DFT results

With one-shot HSE06 on r²SCAN+rVV10 orbitals and geometries, we obtain for a slab model of the orthorhombic Pca21 HfO2 (100) surface (free-standing, 4 cation layers) (polarization along c, H2O adsorbed on both sides, 2 per side per 25 Å² surface cell) (remark: not checked against measurements; sensitive to the arrangement of H; the k-mesh can miss a band edge) a mean electron affinity of the two faces of 0.79 eV.
With HSE06 on r²SCAN+rVV10 geometries, we obtain for a slab model of the orthorhombic Pca21 ZrO2 (101) surface (free-standing, 6 cation layers) (c as the polar axis, uptake of 3 H2O per surface plus transfer of 1 H⁺ from the positive to the negative surface, cell area 37 Å²) (remark: not checked against measurements; sensitive to the arrangement of H; the k-mesh can miss a band edge) a depth of the bulk conduction band minimum below the vacuum level of the positive polar face of 0.67 eV and an electron affinity χ of the negatively poled surface, referenced to the bulk conduction band minimum of 0.95 eV.
With one-shot HSE06 on r²SCAN+rVV10 orbitals and geometries, we obtain for c-CeO2(111) (fluorite, Fm-3m, free-standing slab, 5 cation layers) (relaxed in-plane lattice parameters, as-cut surface areas, clean surfaces) (remark: not checked against measurements; one-shot gaps come out too wide in this compound; the k-mesh can miss a band edge) a depth of the bulk conduction band minimum below the mean vacuum level of the two faces of 2.83 eV.
Calculations on a free-standing (101) film of 5 cation layers cut from tetragonal (P42/nmc) Hf0.5Zr0.5O2 (indexed on a 3.6 × 3.6 × 5.2 Å cell, Hf and Zr in alternate planes, with 3 H2O taken up on each face per 45 Å² cell) with one-shot HSE06 on r²SCAN+rVV10 orbitals and geometries (remark: not checked against measurements; it may have no barrier to the lower form; sensitive to the arrangement of H; only metastable; the k-mesh can miss a band edge) yield an E_vac − E_CBM on the side where the vacuum level is lower of 0.96 eV.